Calculated properties

formula & symmetry & system & functional & remark & result \\
\hline
bare (110) face of tungsten & - & acetone adsorbed, A = 1.13 nm², P = 10 Pa & transition-state theory on rev-vdW-DF2//r²SCAN+rVV10 & this method missed its lab check on desorption; the adsorbed molecule has a nearly broken bond & lg θeq for molecular adsorption at 250 °C, with no reactions considered 0.0 \\
bare (0001) face of ruthenium & - & reaction C6H17N2Si* + NH3 → SiMe2(NMe2)2 + NH2* at a full inhibitor layer of bis(dimethylamino)dimethylsilane (bound by SiMe2(NMe2)2 → SiC6H17N2* + ½ H2; 1.9 per nm²), A = 1.57 nm², P = 10 Pa & transition-state theory on optB88-vdW//r²SCAN+rVV10 & r2SCAN+rVV10 missed its lab check on layers' densities and losses; the loss may only thin the layer; the reference surface relaxed to a lower form & log10(r_net / s⁻¹) per site at 150 °C, competing reactions neglected -6.0; log10(r_net / s⁻¹) per site at 250 °C, competing reactions neglected -4.6; log10(r_net / s⁻¹) per site at 350 °C, competing reactions neglected -3.7; log10(r_net / s⁻¹) per site at 450 °C, competing reactions neglected -3.0 \\
TiN (titanium mononitride) & Fm3̄m & randomly distributed Cl_N substitutional defects, concentration 6% on the nitrogen sublattice, 2.9 per 100 sites overall, frozen ions, orientationally averaged & r²SCAN + Kubo-Greenwood on PBEsol geometries & not checked against measurements & residual electrical resistivity 30.5 micro-ohm cm; residual resistivity per unit defect concentration 11 μΩ cm per % of sites \\
B-Nb2O5 & C2/c & Sn on Nb's site & HSE06 & not checked against measurements & lowest stable net charge -1 e \\